Within HISS, a (001) slab of NaVF₄ (#14) (3.7 Å thick) is found to have a magnetic moment of 0.33 Bohr magnetons per atom.
Within HSE06, Al6BP7 (R3m) is found to have a computed largest energy gap near the Fermi level of 1.863 eV and a computed HOMO-LUMO gap of 1.863 eV.